Computed values

With PBEsol, we obtain for LiSmSe2 in R-3m, No. 166 an E_g (PBEsol, f bands excluded, Hubbard-I valence) of 1.1 eV.

With PBEsol, we obtain for Sm3BiN in Pm-3m, No. 221 an E_g (PBEsol, f bands excluded, Hubbard-I valence) of 0.0 eV.

With PBEsol, we obtain for GdPtGe in P-6m2, No. 187 an E_g (PBEsol, f bands excluded, Hubbard-I valence) of 0.0 eV.

Calculations on RbEuAs2O7 in R3m, No. 160 with PBEsol yield an E_g (PBEsol, f bands excluded, Hubbard-I valence) of 3.7 eV.

With PBEsol, we obtain for LiEu3N2 in R-3m an E_g (PBEsol, f bands excluded, Hubbard-I valence) of 0.0 eV.

With PBEsol, we obtain for KEuO2 in I-42d, No. 122 an E_g (PBEsol, f bands excluded, Hubbard-I valence) of 2.9 eV.

Calculations on NaEuMo2O8 (sodium europium molybdate) in I-4, No. 82 with PBEsol yield an E_g (PBEsol, f bands excluded, Hubbard-I valence) of 3.3 eV.

Calculations on Yb2O2Se (ytterbium oxyselenide) in P-3m1, No. 164 with PBEsol yield an E_g (PBEsol, f bands excluded, Hubbard-I valence) of 1.5 eV.

With PBEsol, we obtain for NaCl-type thulium nitride an E_g (PBEsol, f bands excluded, Hubbard-I valence) of 0.0 eV.

Calculations on U2Ni3Si6 in Cmmm, No. 65 with PBEsol yield an E_g (PBEsol, f bands excluded, Hubbard-I valence) of 0.0 eV.

With PBEsol, we obtain for U2TaWN6 in C2/m an E_g (PBEsol, f bands excluded, Hubbard-I valence) of 0.0 eV.

Calculations on SmPd6In in I4/mmm, No. 139 with PBEsol yield an E_g (PBEsol, f bands excluded, Hubbard-I valence) of 0.0 eV.

With PBEsol, we obtain for YbNi2Sn in Fm-3m an E_g (PBEsol, f bands excluded, Hubbard-I valence) of 0.0 eV.

Calculations on YbBiO4 in P2/c, No. 13 with PBEsol yield an E_g (PBEsol, f bands excluded, Hubbard-I valence) of 0.6 eV.

With PBEsol, we obtain for GdPtCu2Zn2 in Imm2, No. 44 an E_g (PBEsol, f bands excluded, Hubbard-I valence) of 0.0 eV.

With PBEsol, we obtain for SmBiPo in Pnma, No. 62 an E_g (PBEsol, f bands excluded, Hubbard-I valence) of 0.0 eV.